| Formula | Space group | System | Functional | Remark | Result |
|---|---|---|---|---|---|
| the gas-phase ion-pair formation e⁻ + Si(NMe2)2(OiPr) → Si(NMe2)2⁺ + OiPr⁻ + e⁻ | - | - | PBE0-D3(BJ)//ωB97X-D3(BJ) | not checked against measurements | thermochemical reaction threshold ΔE(0 K) 8.67 eV |
| free pair of neutral beryllium and neon atoms | - | lowest-lying electronic state obtained | scalar-relativistic r²SCAN | - | E$_{HOMO}$ at R = 2 Å -5.15 eV; E$_{HOMO}$ at R = 2.2 Å -5.33 eV; E$_{HOMO}$ at R = 2.4 Å -5.46 eV; E$_{HOMO}$ at R = 2.6 Å -5.56 eV; E$_{HOMO}$ at R = 2.8 Å -5.63 eV; E$_{HOMO}$ at R = 3 Å -5.67 eV |
| reaction cyclo[CH(SiCl)CHCHCHCH]* → cyclo[CH(Si)CHCHCHCH]* + Cl* on Si-terminated Mo$_3$Si(110) | - | - | rev-vdW-DF2 | not checked against measurements | reaction energy at infinite separation of the adsorbed species 0.42 eV |
| Ti$_2$CN | I4$_1$/amd | Cu diffusing by the vacancy mechanism, ordered-alloy cell, substitutional defect at Ti as a complex with a Ti monovacancy | optB86b-vdW on r²SCAN geometries | the same calculation in r2SCAN missed its lab check; diffusion in real samples may be far faster | diffusion activation energy at the equilibrium vacancy concentration, bulk Ti reference 9.27 eV |
| first transition state in the aqueous cleavage of the Si-N bond of Si(OH)3-NH2 (a cluster model of silicon nitride) by water | - | 6 further explicit waters, in pure water, associative path; at this point: Si-O forms | ωB97M-V/SMD//B3LYP-D4 | - | Si–N(leaving group) Wiberg bond index 0.46; IAO-derived charge of the silicon center 1.84 e; IAO-derived partial atomic charge on the N being displaced -0.77 e; Wiberg index of the developing Si···O bond 0.24 |
| gaseous HfCp2Br | - | name: bromobis(cyclopentadienyl)hafnium | ωB97M-V without VV10//ωB97X-D3(BJ) | - | molecular dipole moment 3.48 D |
| aqueous cleavage of the Ge-O bond of Ge(OH)3-OSiH3 (a cluster model of SiGe's oxide) by HF2⁻ with NH4⁺ | - | 3 additional explicit water molecules, 1 M preassociated etchant, associative pathway | LC-ωPBE-D3(BJ)/SMD//B3LYP-D4 | this method missed its lab check; in ωB97M-V/SMD it lies below a neighboring minimum, so is no barrier from that side | Gibbs free energy change from the isolated reactants to the second transition state (hydrogen transfer) at 25 °C 19.7 kJ/mol |
| amorphous In-Ga-Zn oxide (In:Ga:Zn = 1:4:1) | - | Ga atom (bonded to 5 O at 1.87 to 2.11 Å), defect-free, quenched sample 2 | r²SCAN with semicore states | such values missed their lab check; a learned potential made the glass | ⁷¹Ga quadrupolar coupling constant C_Q -15.7 MHz |
| GaN (space group P63mc) with 2.08% Be occupancy of the Ga sites (9.2×10²⁰ Be atoms per cm³) | - | neutral dopants arranged periodically, fixed undoped r2SCAN cell, without spin-orbit interaction | LAK on r²SCAN geometries | the same calculation in HSE06 missed its lab check | Burstein–Moss shift ΔE$_{BM}$ (undoped host, rigid bands, same hole concentration) 0.227 eV; rigid-band m*$_{opt}$ of the dopant-free host at matched hole concentration 1.47 m₀; bare plasma frequency ω$_p$ of the pristine host under rigid-band p-type doping to the same carrier density 0.927 eV |
| clean W(100) | - | one impact of a neutral 8 eV He atom, target at 0 K, bombarded at normal incidence, line of incidence 1.63 Å from W in the surface plane and 1.06 Å from W 1.5 Å beneath it, depth zero at the highest host atom, negative on the vacuum side | r²SCAN molecular dynamics | one trajectory, not a mean | distance between the projectile and the closest atom at time 0.7 fs 3.52 Å; distance between the projectile and the closest atom at time 4 fs 2.96 Å; distance between the projectile and the closest atom at time 7.4 fs 2.45 Å; distance between the projectile and the closest atom at time 10.8 fs 2.01 Å; distance between the projectile and the closest atom at time 14.6 fs 1.72 Å; distance between the projectile and the closest atom at time 19 fs 1.72 Å |
| clean Cu(111) | - | reaction HfCp(OMe)3 → Hf(C5H5)(OMe)2* + OMe* (HfCp(OMe)3 = (cyclopentadienyl)trimethoxohafnium), 0.88 nm² supercell | RPBE//r²SCAN+rVV10 | r2SCAN+rVV10 missed its lab check on barriers; crowded by its periodic images | activation energy from the adsorbed state 0.75 eV; E$_{TS}$ − E(separated reactants) 2.03 eV |
| additional N atom in a-Ta$_2$N | - | neglecting quantum-mechanical tunneling, mean for the set of cells | RPBE + harmonic transition-state theory on rescaled r²SCAN geometries and vibrations | not checked against measurements; exchange with the host's own atoms wasn't searched, and may be easier; for H in metallic glasses such barriers are mostly above the measured ones; a learned potential made the glass; may be off by several orders of magnitude | log10 of the diffusion coefficient in m²/s at 25 °C -38.0; log10 of the diffusion coefficient in m²/s at 100 °C -31.7; log10 of the diffusion coefficient in m²/s at 400 °C -20.4 |